compound, space group, system, method, remark, result
Sn2GeSi, "P21/m, #11", "(010) surface, 8.6 Å film, hydrogen-capped", LAK, -, electron affinity χ 3.2 eV
HfRuSi, "Pnma, #62", "(010) surface, 6.1 Å film", vdW-DF-cx, -, mean density of states in a window of roughly ±0.2 eV centred on E_F 0.632 states/eV per atom
La3In4Ge, I4/mcm, -, HSEsol, -, mean density of states in a window of roughly ±0.4 eV centred on E_F 0.495 states/eV per atom
Sc4As3Te, "P63/mmc, #194", "Pb_{As} (site 1 of 2), 1 in 18", r2SCAN meta-GGA, -, mean density of states in a window of roughly ±0.4 eV centred on E_F 0.291 states/eV per atom
MnFe2Ni2, "P4/mmm, #123", -, MEAM (force field), doubtful: it relaxed to a cell whose proportions differ from the given one's by over 8%; without LO-TO splitting, highest-frequency Γ mode without LO–TO splitting 266 cm-1
Ca2Mg6Y, P6/mmm, "neutral Mg vacancy, 27-atom cell, from the pure elements", HSE06 hybrid DFT, doubtful: it includes the strain energy of another functional's geometry, energy of formation 1.1 eV
MnCoNi6, C2/m, "neutral Ni vacancy (next to 1 Co, 3 Mn and 8 Ni), 32-atom cell, from the pure elements", r2SCAN meta-GGA, -, energy of formation 1.6 eV
Y3Pd2Sn3, P-62m, "(10-10) surface, 6.5 Å film", r2SCAN meta-GGA, -, mean nearest-neighbour distance 2.830 angstrom; extent of the slab's atomic coordinates along the surface normal 4.876 angstrom; min. internuclear distance 2.738 angstrom
Co2Rh3NiAl6, "Immm, #71", -, r2SCAN meta-GGA, -, calculated band-gap energy 0.0 eV
WAl12, Im-3, "Zr substituting for Al, 1 in 24", r²SCAN+SOC, -, mean density of states in a window of roughly ±0.4 eV centred on E_F 0.360 states/eV per atom
CsK2CoO2, "I4/mmm, #139", "Rb_{Cs}, 1 in 5", r2SCAN meta-GGA, -, calculated largest spacing between adjacent energy levels near the Fermi level 1.150 eV; calculated energy gap between occupied and unoccupied states 1.150 eV
Ca2Ag, -, "(10-10)-oriented film, about 7 Å thick, with Sr for the outermost Ca", HSEsol, -, electron work function 2.5 eV
SrCrMn2F8, "Cmmm, #65", -, DFT (PBEsol), not the ground state, largest local magnetic moment (spin contribution) 4.328 Bohr magnetons
Mo2TiSe3Te3, "Cm, #8", -, DFT-LDA, -, calculated band-gap energy 0.0 eV
ZnAl4GeN6, "Cm, #8", "neutral Zn_{Al} (site 2 of 2), 36-atom cell, from the pure elements", DFT (PBEsol), -, energy of formation 4.3 eV
NaTiS2, -, "(11-20)-oriented film, about 10 Å thick", DFT-LDA, -, mean density of states in a window of roughly ±0.2 eV centred on E_F 0.453 states/eV per atom
GdPtP, "P-6m2, #187", "(11-20) surface, 4.1 Å film", HSE06 hybrid DFT, doubtful: it includes the strain energy of another functional's geometry, γ_surf 1.5 J/m^2
geikielite (MgTiO3), "R-3, #148", "As_{Ti}, 1 in 8", DFT (PBEsol), -, net μ_spin per cell 0.998 Bohr magnetons; largest local magnetic moment (spin contribution) 0.204 Bohr magnetons
Pt7ZnSi2, I4/mmm, "Ni substituting for Pt (11-fold site), 1 in 21", r2SCAN meta-GGA, -, lattice constant a 3.948 angstrom; c-axis lattice parameter 19.33 angstrom; mean dopant–neighbour distance over the 2 closest atoms 2.336 angstrom; change in cell volume per atom -0.954 %
Cu2CoGeS4, "I-42m, #121", -, HSE06 hybrid DFT, not the ground state, calculated largest spacing between adjacent energy levels near the Fermi level 1.560 eV; calculated energy gap between occupied and unoccupied states 1.560 eV; largest local magnetic moment (spin contribution) 2.569 Bohr magnetons
Mg2Ge3O8, "P63mc, #186", "neutral Va_{Mg} (6-fold site), 26-atom cell", revTPSS, -, calculated largest spacing between adjacent energy levels near the Fermi level 2.658 eV; calculated energy gap between occupied and unoccupied states 0.000 eV
V3Ag2, "Fmmm, #69", -, MACE-MPA-0 (machine-learned potential), doubtful: it relaxed to a cell whose proportions differ from the given one's by over 8%, mean atomic volume 15 Å³ per atom
W6PCl17, "Imm2, #44", "neutral F_{i}, 24-atom cell", HSE06 hybrid DFT, -, net μ_spin per cell 1 Bohr magnetons
Ca4Zr3TaN8, "R-3m, #166", "P_{N} (next to 3 Ca and 3 Zr), 1 in 16", r²SCAN+D3(BJ), -, substitutional energy 3.1 eV
Zr6C5, "C2/m, #12", "(110) surface, 14.2 Å film", DFT-LDA, doubtful: it includes the strain energy of another functional's geometry, γ_surf 2.8 J/m^2
Co2ZnSi, P4/mmm, "(110) surface, 11.4 Å film", HSE06 hybrid DFT, -, calculated band-gap energy 0.0 eV
In3NAsSb, Cm, "neutral N vacancy, 36-atom cell, from the pure elements", HSE06 hybrid DFT, doubtful: it includes the strain energy of another functional's geometry, energy of formation 0.1 eV
YPt2Cu, P4/mmm, "neutral Cu vacancy, 32-atom cell, from the pure elements", DFT (PBEsol), doubtful, energy of formation 0.9 eV
UOs2, "P63/mmc, #194", "(10-10) surface, 14.0 Å film", DFT (PBEsol), -, γ_surf 2.9 J/m^2
Ba3SrPt3, R-3, "neutral Sr vacancy, 28-atom cell, from the pure elements", r2SCAN meta-GGA, -, energy of formation 2.1 eV
MgCdTe2, "C2/m, #12", "neutral Cd_{Te} (next to 2 Cd and 4 Mg), 48-atom cell", r²SCAN+SOC, -, mean density of states in a window of roughly ±0.4 eV centred on E_F 0.104 states/eV per atom
FeAsO4, "Pmn21, #31", "(100) surface, 11.6 Å film", PBEsol+DMFT, not the ground state, largest persistent d-electron local moment in the paramagnet 4.724 Bohr magnetons; largest equal-time local magnetic moment of any d shell 4.750 Bohr magnetons